Calculated properties

* tetragonal tricopper germanide (#139): r²SCAN wavelength (dip in reflectance) 510 nm, reflectance (dip in reflectance) 55 %